Simulation summary

[WC] Na10CuAgAs4 in P2/m: hole mass (harmonic mean over directions) = 0.489 m_e
[PBEsol] MoZnInF6 in P312: hole mass (harmonic mean over directions) = 3.469 m_e, shear modulus (Hill average) = 11.22 GPa, Young's modulus (Hill average) = 30.51 GPa, elastic constant C11 = 67.13 GPa, elastic constant C12 = 41.65 GPa, elastic constant C13 = 26.12 GPa
[LDA] tin tungsten molybdenum sulfide (Sn2WMo2S10) in Cm (remark: doubtful: the gap is so narrow that the bands may be inverted): hole mass (harmonic mean over directions) = 0.367 m_e
[LDA (VWN)] Mn2GeI6 in P-31m (remark: not the ground state; doubtful): hole mass (harmonic mean over directions) = 0.636 m_e
[LDA] Ba2SiTeS3 in Cc (remark: doubtful): hole mass (harmonic mean over directions) = 0.578 m_e
[r2SCAN] CsScGeBr6 in P312 (remark: doubtful): hole mass (harmonic mean over directions) = 6.140 m_e
[PBEsol] Al3In3P2As3Sb in Pmm2: hole mass (harmonic mean over directions) = 0.291 m_e, shear modulus (Hill average) = 32.28 GPa, Young's modulus (Hill average) = 82.90 GPa, highest zone-centre vibration of the computed cell = 379.3 cm⁻¹, energy of mixing from In6P2As3Sb and Al6P2As3Sb in the Pmm2 structure = 13.96 meV/atom, Poisson's ratio (Hill average) = 0.284
[r2SCAN] gallium aluminum nitride (Ga2Al5N7) in C2/m (remark: doubtful): hole mass (harmonic mean over directions) = 0.766 m_e
[TASK] AsSBr in P21/m: hole mass (harmonic mean over directions) = 1.238 m_e
[r2SCAN] thorium zirconium oxide (ThZr2O6) in C2/m (remark: doubtful): hole mass (harmonic mean over directions) = 1.286 m_e
[AM05] ordered Sr0.5Ca0.5B2C2 in I422: hole mass (harmonic mean over directions) = 0.492 m_e, energy of mixing from SrB2C2 and CaB2C2 in the I4/mcm structure = 12.03 meV/atom
[MS1] ZrSnPtSe4S2 in Cm: hole mass (harmonic mean over directions) = 0.618 m_e
[rev-vdW-DF2] lithium tantalum ruthenium silicide (LiTaRuSi) in F-43m: hole mass (harmonic mean over directions) = 0.614 m_e
[rev-vdW-DF2] tantalum molybdenum rhenium sulfide (TaMoReS6) in Cm: hole mass (harmonic mean over directions) = 0.892 m_e
[optB88-vdW] KHgS in C2/m (remark: doubtful): hole mass (harmonic mean over directions) = 1.525 m_e
[HISS] CrPS3Te in C2/m, sheet, 2 layers (remark: doubtful): hole mass (harmonic mean over directions) = 1.378 m_e